Simulation summary

[r²SCAN+rVV10] amorphous B42Si30N21H7 at 2.657 g/cm³ (remark: a learned potential made the glass; this method failed its lab check; its conductivities tend to be low): harmonic Allen-Feldman heat conductivity at 300 K = 1.06 W/m-K, 300 K thermal diffusivity = 0.471 mm²/s
[r²SCAN+rVV10] non-crystalline AlZrSiHfOx (Al:Zr:Si:Hf = 46:30:15:9) (remark: a learned potential made the glass; this method failed its lab check; its conductivities tend to be low): harmonic Allen-Feldman heat conductivity at 300 K = 0.994 W/m-K, 300 K thermal diffusivity = 0.415 mm²/s
[r²SCAN+rVV10] non-crystalline Si0.071C0.929:H (16 at.% H, 2.163 g/cm3) (remark: a learned potential made the glass; this method failed its lab check; its conductivities tend to be low): harmonic Allen-Feldman heat conductivity at 300 K = 1.31 W/m-K, 300 K thermal diffusivity = 0.740 mm²/s
[r²SCAN+rVV10] non-crystalline SnWSiOx (Sn:W:Si = 72:18:10) (remark: a learned potential made the glass; this method failed its lab check; its conductivities tend to be low): harmonic Allen-Feldman heat conductivity at 300 K = 0.639 W/m-K, 300 K thermal diffusivity = 0.286 mm²/s